Calculations on In1 Mo3 (space group Pm-3n) with WC yield a formation energy from the elements of 0.17 eV/atom.